Computed values

According to r2SCAN+rVV10, SiMe2(NMe2)2 adsorbed on hydroxylated monoclinic ZrO2(-111), with 4.5 bridging OH per nm² (molecular adsorption, coverage 0.75 nm⁻²) (remark: a bond of the surface opens) has a shortest bond length between an N atom of the adsorbate and an Zr atom of the surface of 2.57 Å, a largest-magnitude change in Si-N bond length on adsorption (signed) of 0.073 Å, a largest-magnitude change in C-N bond length on adsorption (signed) of 0.046 Å and a largest-magnitude change in C-H bond length on adsorption (signed) of -0.015 Å.